Calculated properties

At the HSE06 level, Sn on Ga's site next to a vacancy of Ga in InGaZnO4 (space group P2/m) (with its cations ordered, net spin 1 μB at charge -1 and 0 μB at charge -2) (remark: one charge is never the lowest (negative U); the carrier changes its orbital on the way; such barriers missed their lab check, and real ones can be far lower) shows an electron capture barrier E$_{b}$ (classical, CCD, initial charge state q = -1) of 0.05 eV, an electron capture barrier from Marcus theory (initial charge state -1) of 0.15 eV and a Marcus barrier for hole capture in charge state -2 of 0.03 eV.